First-principles data

triclinic Ca2CoRuO6 (space group P-1, no. 2) by r²SCAN+U -> average Ca Bader charge 1.62 e, average Co Bader charge 1.76 e, average Ru Bader charge 2.12 e, average O Bader charge -1.18 e
NiPd3Ga (space group C2/m) by DFT (r2SCAN) -> average Ni Bader charge 0.24 e, average Pd Bader charge -0.30 e, average Ga Bader charge 0.66 e
cubic PuNi4Cd (space group F-43m, no. 216) by DFT (r2SCAN) -> average Pu Bader charge 1.26 e, average Ni Bader charge -0.35 e, average Cd Bader charge 0.13 e
triclinic C20H14I2N4O2 (space group P-1, no. 2) by r²SCAN+rVV10 -> average H Bader charge 0.12 e
Mg14CoSb (space group P-6m2) by DFT (r2SCAN) -> average Co Bader charge -3.92 e, average Sb Bader charge -2.65 e
hexagonal HfTi3 (space group P63/mmc, no. 194) by DFT (r2SCAN) -> average Hf Bader charge -0.73 e, average Ti Bader charge 0.27 e
Ba4Pt (space group Cmce) by r²SCAN+rVV10 -> average Ba Bader charge 0.51 e, average Pt Bader charge -2.05 e
monoclinic C10H10CoN4O4 (space group P21/c, no. 14) by r²SCAN+rVV10 -> average Co Bader charge 1.44 e, average C Bader charge 0.78 e, average O Bader charge -1.27 e, average N Bader charge -1.33 e, average H Bader charge 0.12 e
Ce3Ni2Ga2 (space group Pbcm) by DFT (r2SCAN) -> average Ce Bader charge 1.12 e, average Ni Bader charge -0.84 e, average Ga Bader charge -0.84 e
orthorhombic La2CeAu2Zn2Si4 (space group Immm, no. 71) by DFT (r2SCAN) -> average La Bader charge 1.58 e, average Ce Bader charge 1.56 e, average Au Bader charge -1.44 e, average Zn Bader charge -0.01 e, average Si Bader charge -0.46 e
tetragonal BaNd2CoS5 (space group I4/mcm, no. 140) by DFT (r2SCAN) -> average Ba Bader charge 1.54 e, average Nd Bader charge 1.94 e, average Co Bader charge 0.89 e, average S Bader charge -1.26 e
tetragonal Cs2TaI2Br4 (space group I4/mmm, no. 139) by r²SCAN+rVV10 -> average Cs Bader charge 0.85 e, average Ta Bader charge 1.96 e, average I Bader charge -0.56 e, average Br Bader charge -0.63 e